1. MnZnSn in P4/nmm: r²SCAN (remark: not the ground state) magnetic moment per atom 1.16 μB per atom